Simulation summary

| crystal | case | functional | remark | W-W bond length (min) [Å] | d_max(W–W) [Å] | d(W–Cl_ads) [Å] |
|---|---|---|---|---|---|---|
| W(110) (clean surface) | surface W atom (bonded to 10 W, and to Cl of the adsorbate; level with the adsorbate-free surface's top heavy atom; one of 3 alike) beside the adsorbed product of the step SiH2Cl2 → SiH2Cl* + Cl*, θ = 0.88 nm⁻² | r²SCAN+rVV10 | the product may have lower forms | 2.69 | 3.20 | 2.57 |